Task: estimate the PBEsol result for the band of the rock of CH3 bonded to Si (the higher in wavenumber of 2 such; 4 modes per cell) at the reacting site after the step O-H* + SiMe3(NC4H8) → O-SiMe2(NC4H8)* + CH4 on α-cristobalite SiO₂(101) with a single-silanol density of 4.9 nm⁻² (computational cell 1.6 nm² in area) (remark: not checked against measurements; the product may have lower forms; rough, from few k-points).
Answer: infrared intensity per cell, sum of the two in-plane polarizations 330 km/mol